Simulation summary

HSE06 + transition-state theory with r2SCAN prefactors gives interstitial F in amorphous InGaZnO4 of low density (4.75 g/cm³) (mean over sites) (remark: a learned potential made the glass; not checked against measurements; a lower hop is often missed; one hop doesn't show how mobile it is; leaves out hops that are too fast for the theory, which lowers the mean) a log₁₀(k/s⁻¹) for the lowest-barrier F hop to another site, q = -1, 100 °C of 0.5, a log₁₀(k/s⁻¹) for the lowest-barrier F hop to another site, q = -1, 250 °C of 4.0 and a log₁₀(k/s⁻¹) for the lowest-barrier F hop to another site, q = -1, 400 °C of 6.0.